Within HSE06-D3(BJ)//r2SCAN+rVV10 with a ωB97M-V cluster correction, the etch step (*Ge)(*Si)(*SiH)GeH + H2O(g) → (*Ge)(*Si)GeH(OH) + *SiH2 (H2O breaking the Ge-Si dimer bond) on Si0.5Ge0.5(100)-(2×1), with one H on each dimer atom (at the Ge that starts bonded to H at 1.54, Si at 2.40, Si at 2.46 and Ge at 2.44 Å, whose 2.46 Å bond breaks, 1.22 nm² cell) (remark: not checked against measurements; one random arrangement of the alloy) is found to have a pre-reaction adsorption energy (negative = favorable) of -0.22 eV and an E_rxn (product minus isolated reactants) of -0.09 eV.